Computed values

With r2SCAN + SOC, we obtain for Tl2RaO2 [R-3m] a SOC-induced valence-band spin splitting of 0.00 meV, a valence-band spin-splitting constant of 0.00 eV Å, a conduction-band spin splitting Δ_c of 0.00 meV and a SOC-induced spin-splitting parameter α (conduction band) of 0.00 eV Å.
Calculations on C7H6N4O2 [P21/c] with r2SCAN + SOC yield a SOC-induced valence-band spin splitting of 0.00 meV, a valence-band spin-splitting constant of 0.00 eV Å, a conduction-band spin splitting Δ_c of 0.00 meV and a SOC-induced spin-splitting parameter α (conduction band) of 0.00 eV Å.